DFT results

In experiments on AlAs (F-43m), the electron affinity is 3.5 eV (300 K). With RPBE, we obtain for a (11$\bar{2}$0)-oriented wurtzite AlAs surface (film thickness 10.0 Å) an electron affinity of 3.63 eV.

With LDA, we obtain for a neutral K vacancy in K$_{2}$As$_{2}$SnS$_{6}$ (P$\bar{3}$, No. 147) (33-atom simulation cell) (remark: doubtful) a net spin moment of the cell of 0.002 μB and a largest spin moment on one atom of 0.000 μB.

With r2SCAN, we obtain for a (010)-oriented orthorhombic KCNS surface (film thickness 13.1 Å) a surface energy of 0.21 J/m².

Calculations on the (010) surface of MgCdZnO3 (Cm) (10.0 Å film) with PBEsol yield a calculated band gap of 1.26 eV.